Calculated properties

Formula  Case  Theory  Remark  Isotropic ¹⁴N hyperfine coupling a [MHz]  Axial ¹⁴N hyperfine coupling b (A∥ = a + 2b) [MHz]  Quadrupole coupling eQVzz/h of ¹⁴N [MHz]  Net spin on the atom (in its Voronoi cell) [electrons]
beta-Si3N4  P atom occupying a Si lattice site neighboring a P atom occupying a Si lattice site (P_Si–P_Si), charge +1, spin 1/2, about C1 symmetry, nucleus: N with 2 P at 1.58 to 2.08 Å and 1 Si at 1.73 Å, 2.08 Å from the atom with the most spin  DD-PBE0 on HSE06 geometries  this charge is never the stable one  131  8.44  -2.78  0.212